Computed values

When an O atom (neighbours Ga at 1.89 Å (which has 5 O), Ga at 1.89 Å (3 O), Ga at 1.92 Å (6 O); 2.79 Å from the defect) at interstitial H (charge -1; as H on metal; nearest metals Ga at 1.6 Å, Ga at 2.4 Å, Ga at 2.6 Å, Ga at 2.9 Å and Ga at 2.9 Å) in amorphous-phase Ga2O3 is calculated with DFT-r2SCAN (remark: such values missed their lab check; a learned potential made the glass; the structure isn't a minimum in HSE06; usually not the lowest form at this charge), the ¹⁷O quadrupolar coupling constant C_Q is 5.51 MHz and the η (EFG) is 0.51.
When the gas-phase dissociative ionization e⁻ + GeMe3(acac) → GeMe3⁺ + acac + 2 e⁻ (acac: acetylacetonato) is calculated with PBE0-D3(BJ)//ωB97X-D3(BJ) (remark: not checked against measurements), the thermochemical threshold at 0 K is 9.47 eV.
We ran DD-PBE0 on HSE06 geometries on Zn_{Si} in sinoite (disilicon dinitride oxide) (charge 0, spin 1, about C1 symmetry, nucleus: Si with 1 O at 1.62 Å and 3 N at 1.71 to 1.74 Å, 1.74 Å from the atom with the most spin, mean of 2 alike) and found that its site spin magnetisation (Voronoi-cell integration) is 0.001 electrons.
When ZrO2:Dy (Pca2₁, 6.25% cation-site substitution, 1.56% of O sites vacant for charge balance) (stress-free, one quasi-random Zr30Dy2O63 cell, lowest unconstrained path found for polarization reversal in 32 formula units) is calculated with DFT-r2SCAN (remark: not checked against measurements), the energy barrier for polarization reversal is 28.3 meV per formula unit.